Calculated properties

We ran DFT-r2SCAN on a •N≡Si2Al center near the Si3N4 interface with polar Al0.25Ga0.75N surfaces (1.1 Å into the amorphous Si3N4 from interface 1, the metal face, (0001), of Al0.25Ga0.75N against Si3N4) (remark: one site in one model; shallow levels aren't counted; the carrier is trapped on other atoms nearby) and found that its lowest-energy charge state with the Fermi level at the Al0.25Ga0.75N valence band edge is 0.00 e and its favored charge state under n-type-limit conditions, EF = EC of Al0.25Ga0.75N is -1 e.